Q: What does optPBE-vdW give for an ultrathin sheet of HfZrS4 [#12] (number of layers: 2)?
A: The electron affinity (EA) is 5.41 eV.

Q: What does r2SCAN+D3(BJ) give for an ultrathin sheet of In2Sb2S3Te3 [#6] (number of layers: 2)?
A: The energy of cleavage is 0.33 J m-2.

Q: What does PBEsol+SOC give for NbMo2CrN2 [P4mm]?
A: The magnetic moment per atom is 0.29 Bohr magnetons per atom.

Q: What does optB88-vdW give for the point defect Sr_Ca in CaPd6Bi [#123] (substitution level 1/4) (remark: doubtful: it includes the strain energy of another functional's geometry)?
A: The substitution energy E_sub is 0.71 eV.